Crystal & Case & Functional & Remark & Result \\
\hline
reaction of adsorbed Ir(cod) with adsorbed O to give adsorbed Ir(cyclo[CCH2CH2CHCHCH2CH2CH]) and adsorbed OH on Ir(100) & cod: 1,5-cyclooctadiene & harmonic transition-state theory on optB88-vdW//rev-vdW-DF2 & the same calculation in rev-vdW-DF2 missed its lab check on barriers & base-10 logarithm of the per-site forward rate constant in s⁻¹ at 200 °C and unit coverages 4.5; base-10 logarithm of the per-site forward rate constant in s⁻¹ at 300 °C and unit coverages 5.9; base-10 logarithm of the per-site forward rate constant in s⁻¹ at 400 °C and unit coverages 6.9; log10 of the site-normalized backward rate constant in s⁻¹ at unit coverages, 300 °C 5.6 \\
surface decomposition of Ni(CH2CHCH2)* to Ni(CH2CHCH)* + H* on the Al termination of NiAl(100) & - & harmonic transition-state theory on RPBE//rev-vdW-DF2 & - & log10 of the forward rate constant in s⁻¹ at 200 °C 4.8; log10 of the forward rate constant in s⁻¹ at 300 °C 6.2; log10 of the forward rate constant in s⁻¹ at 400 °C 7.3; log10 of the site-normalized backward rate constant in s⁻¹ at unit coverages, 300 °C 5.0 \\
MoOCl4* dissociation to MoOCl3* + Cl* on the (112) face of Si-terminated tetragonal MoSi2 carrying 3.2 N(CH3)2 per nm² & surface cell area 1.24 nm² & harmonic transition-state theory on optB88-vdW//rev-vdW-DF2 & the same calculation in rev-vdW-DF2 missed its lab check on clean surfaces' barriers; the barrier may be too high, as the path starts above the reactants' lowest state; the surface itself rearranges; may be too fast, as any rise to the separated fragments isn't counted & log10 of the forward rate constant in s⁻¹ at 200 °C 7.7; log10 of the forward rate constant in s⁻¹ at 300 °C 8.3; log10 of the forward rate constant in s⁻¹ at 400 °C 8.8; log10 of the reactive sticking probability at 300 °C, assuming no blocking by the layer 0.0 \\
reaction Cu(CH3C(CH2)CH3)* → Cu* + CH3C(CH2)CH3* on Al/Cu-terminated η2-CuAl(001) (axes b < c < a) & - & harmonic transition-state theory on RPBE//rev-vdW-DF2 & - & log10 of the forward rate constant in s⁻¹ at 200 °C 2.3; log10 of the forward rate constant in s⁻¹ at 300 °C 4.2; log10 of the forward rate constant in s⁻¹ at 400 °C 5.5; log10 of the site-normalized backward rate constant in s⁻¹ at unit coverages, 300 °C 6.3 \\